Q: What does GGA-PBE give for orthorhombic ordered In₀.₅Al₀.₅As₀.₅Sb₀.₅ (Pmn2₁)?
A: The heat of formation is -0.23 eV atom⁻¹.

Task: estimate the r2SCAN+D3(BJ) result for monoclinic HfBr₄ (P2/c).
Answer: heat of formation -1.82 eV atom⁻¹
In the lab, HfBr4 (Pa-3) shows a formation enthalpy of -767.3 kJ/mol, or -1.591 eV/atom (298.15 K).

Q: What does r2SCAN+D3(BJ) give for trigonal ordered Ga₀.₅Al₀.₅Te (P3m1)?
A: The heat of formation is -0.43 eV atom⁻¹.

Task: estimate the DFT-LDA result for monoclinic ordered Cd₀.₂₅Hg₀.₂₅Mg₀.₃₇₅Zn₀.₁₂₅Se (Cm) (remark: doubtful: it includes the strain energy of another functional's geometry).
Answer: heat of formation -0.71 eV atom⁻¹

Q: What does GGA-PBE give for monoclinic HfZrVTe₆ (Cm) (remark: doubtful: it includes the strain energy of another functional's geometry)?
A: The heat of formation is -0.64 eV atom⁻¹.

Q: What does SevenNet-l3i5 (machine-learned potential) give for MnP-type MoAs (Pnma)?
A: The heat of formation is -0.27 eV atom⁻¹.

Q: What does r2SCAN+rVV10 give for orthorhombic ordered Sc₀.₅Al₀.₂₅In₀.₂₅N (Pmm2) (remark: doubtful: it includes the strain energy of another functional's geometry)?
A: The heat of formation is -1.40 eV atom⁻¹.

Q: What does optB88-vdW give for a nanosheet of monoclinic MnPS₃ (C2/m) (thickness 1 layer) (remark: not the ground state; doubtful: it includes the strain energy of another functional's geometry)?
A: The heat of formation is -0.46 eV atom⁻¹.

Task: estimate the PW91 result for YRe2SiC (Cmcm) (remark: doubtful: it includes the strain energy of another functional's geometry).
Answer: heat of formation -0.50 eV atom⁻¹

Task: estimate the LAK result for SrPbS2O6 (Pm) (remark: doubtful: it includes the strain energy of another functional's geometry).
Answer: heat of formation -2.02 eV atom⁻¹

Task: estimate the PET-OMAD-S (machine-learned potential) result for orthorhombic TiTa₂Si₆ (C222).
Answer: heat of formation -0.61 eV atom⁻¹

Task: estimate the RPBE result for L12 AgAu₃ (Pm-3m).
Answer: heat of formation -0.05 eV atom⁻¹